DFT results

DFT-r2SCAN gives a Si dangling bond (backed by three Si, a centre of the Pb family) with added SH near the interface of SiO2 on Si0.75Ge0.25(110) strained to Si (0.8 Å into the Si0.75Ge0.25 from interface 2) (remark: one site in one model; shallow levels aren't counted; a lower structure may be missing) a defect charge q stable over the whole Si₀.₇₅Ge₀.₂₅ bandgap of 0.00 e.